## AlPt$_{4}$Fe$_{3}$ [Pmmm, orthorhombic]
r²SCAN results
shear modulus G: 81 GPa
tensile modulus: 216 GPa

## Ni5SiB [P4/mmm]
r²SCAN results
shear modulus G: 98 GPa
tensile modulus: 258 GPa

## Pm3Al [P63/mmc]
r²SCAN results
shear modulus G: 26 GPa
tensile modulus: 65 GPa

## Ti$_{4}$C$_{3}$N [R$\bar{3}$m, rhombohedral]
r²SCAN results
shear modulus G: 211 GPa
tensile modulus: 502 GPa

## In$_{3}$Ir$_{2}$Sc$_{3}$ [P$\bar{6}$2m, hexagonal]
r²SCAN results
shear modulus G: 49 GPa
tensile modulus: 129 GPa

## Sc8WIn23 [P4/mmm]
r²SCAN results
shear modulus G: 32 GPa
tensile modulus: 84 GPa

## Ni$_{3}$Co$_{4}$ [P6$_{3}$/m, hexagonal]
PBEsol results
shear modulus G: 111 GPa
tensile modulus: 289 GPa

## Ga2SbP [I-42d]
r²SCAN results
shear modulus G: 45 GPa
tensile modulus: 110 GPa

## Na3LaTa4O12F2 [R-3m]
r²SCAN results
shear modulus G: 97 GPa
tensile modulus: 238 GPa

## Ti$_{6}$ON$_{2}$ [P$\bar{3}$1m, trigonal]
r²SCAN results
shear modulus G: 103 GPa
tensile modulus: 262 GPa

## AlBe$_{2}$AgTe$_{4}$ [I$\bar{4}$, tetragonal]
r²SCAN+rVV10 results
shear modulus G: 27 GPa
tensile modulus: 71 GPa

## WPb$_{2}$O$_{5}$ [C2/m, monoclinic]
r²SCAN results
shear modulus G: 16 GPa
tensile modulus: 42 GPa

## BeRu$_{2}$Si [Fm$\bar{3}$m, cubic]
r²SCAN results
shear modulus G: 138 GPa
tensile modulus: 353 GPa

## HfPt$_{2}$Si [Cmcm, orthorhombic]
r²SCAN results
shear modulus G: 88 GPa
tensile modulus: 233 GPa

## Nb$_{4}$BeCu$_{8}$Y$_{3}$Sr$_{8}$O$_{32}$ [P1, triclinic]
r²SCAN+U results
shear modulus G: 64 GPa
tensile modulus: 165 GPa

## TiCoNi2 [Amm2]
r²SCAN results
shear modulus G: 99 GPa
tensile modulus: 255 GPa